Simulation summary

With PBEsol ΔSCF on r2SCAN+rVV10 geometries, we obtain for a surface O atom (bonded to H and 2 Hf; 0.5 Å below the adsorbate-free surface's top heavy atom) beside reacted HBr (split into Br (on Hf) and H (on O)) on bare amorphous HfO2 (coverage 0.84 per nm²) (remark: its lab check passed, but had no case like this; one small patch, and a learned potential made the glass; other products may be lower) a BE(O 1s) relative to E$_{vac}$ of the surface prior to adsorption (single-line experimental calibration) of 537.20 eV and an O 1s binding energy shift relative to the substrate peak of 1.43 eV. With PBEsol ΔSCF on r2SCAN+rVV10 geometries, we obtain for an O atom (in O2S; bonded to S) of reacted SO2 (turned into CH3O2S (with CH3 from the slab, on Si)) on (101) surface of α-cristobalite SiO$_2$ bearing 2.4 trimethylsiloxy and 2.4 OH groups per square nanometer (adsorbate coverage of 0.61 per nm²) (remark: its lab check passed, but had no case like this; one of several forms of this termination; other products may be lower) a BE(O 1s) relative to E$_{vac}$ of the surface prior to adsorption (single-line experimental calibration) of 536.11 eV and an O 1s binding energy shift relative to the substrate peak of -1.11 eV. With r2SCAN ΔSCF on r2SCAN+rVV10 geometries, we obtain for an O atom (bonded to H and C; accepting an H bond from O, donating 2 H bonds to O) of intact adsorbed 2,2,6,6-tetramethyl-3,5-heptanedione (enol) on amorphous Al2O3 with 7.2 OH per nm² (coverage 0.45 per nm²) (remark: its lab check passed, but had no case like this; one small patch, and a learned potential made the glass; the surface is metastable, as it has a lower form) a BE(O 1s) relative to E$_{vac}$ of the surface prior to adsorption (single-line experimental calibration) of 538.92 eV, an O 1s binding energy shift relative to the substrate peak of 2.89 eV, an O 1s XPS shift due to initial-state effects, measured from the substrate's own peak of 2.64 eV and a core-hole screening contribution to the O 1s BE shift relative to the substrate signal of 0.25 eV.